compound & space group & method & result \\
\hline
Nb5S2 & I4/mmm & r²SCAN+rVV10 & Nb 4d orbital occupancy per atom 4.2; occupied Nb 4d band center relative to the Fermi level -2.19 eV; S 3p orbital occupancy per atom 4.4; occupied S 3p band center relative to the Fermi level -5.44 eV \\
hexagonal potassium magnesium sulfide K$_{6}$MgS$_{4}$ & P6$_{3}$mc & r²SCAN+rVV10 & K 3p orbital occupancy per atom 6.0; K 3p-band center vs. VBM (occupied states) -13.03 eV; S 3p orbital occupancy per atom 5.4; S 3p-band center vs. VBM (occupied states) -0.57 eV \\
hexagonal Sr-Sc-Ga compound SrScGa$_{4}$ & P6/mmm & r2SCAN & Sc 3d orbital occupancy per atom 1.7; occupied Sc 3d band center relative to the Fermi level -1.71 eV; Ga 4s orbital occupancy per atom 1.0; occupied Ga 4s band center relative to the Fermi level -7.09 eV; Ga 4p orbital occupancy per atom 2.6; occupied Ga 4p band center relative to the Fermi level -2.74 eV \\
trigonal lead bismuth indium chloride PbBiInCl$_{6}$ & P$\bar{3}$1c & r²SCAN+rVV10 & Pb 6s orbital occupancy per atom 2.0; Pb 6s-band center vs. VBM (occupied states) -6.97 eV; Pb 6p orbital occupancy per atom 1.2; Bi 6s orbital occupancy per atom 2.0; Bi 6s-band center vs. VBM (occupied states) -10.06 eV; Bi 6p orbital occupancy per atom 1.8 \\
orthorhombic barium platinum antimonide Ba$_{3}$Pt$_{2}$Sb$_{3}$ & Cmcm & r²SCAN+rVV10 & Ba 5p orbital occupancy per atom 6.0; occupied Ba 5p band center relative to the Fermi level -13.53 eV; Pt 5d orbital occupancy per atom 9.3; occupied Pt 5d band center relative to the Fermi level -2.76 eV; Sb 5s orbital occupancy per atom 1.7; occupied Sb 5s band center relative to the Fermi level -9.25 eV \\
monoclinic Ba$_{4}$Sr$_{4}$Cu$_{7}$CoO$_{24}$ & Cm & r2SCAN & Ba 5p orbital occupancy per atom 5.9; occupied Ba 5p band center relative to the Fermi level -9.64 eV; Cu 3d orbital occupancy per atom 8.9; occupied Cu 3d band center relative to the Fermi level -3.36 eV; Co 3d orbital occupancy per atom 6.8; occupied Co 3d band center relative to the Fermi level -4.44 eV \\
trigonal AgRhIO$_{6}$ & P$\bar{3}$1c & r2SCAN & Ag 4d orbital occupancy per atom 9.6; occupied Ag 4d band center relative to the Fermi level -2.00 eV; Rh 4d orbital occupancy per atom 7.0; occupied Rh 4d band center relative to the Fermi level -2.94 eV; I 5p orbital occupancy per atom 1.5; occupied I 5p band center relative to the Fermi level -7.41 eV \\
rhombohedral Tm-Pt compound Tm$_{3}$Pt$_{4}$ & R$\bar{3}$ & r2SCAN & Tm 5d orbital occupancy per atom 2.0; occupied Tm 5d band center relative to the Fermi level -3.32 eV; Pt 5d orbital occupancy per atom 9.0; occupied Pt 5d band center relative to the Fermi level -3.38 eV \\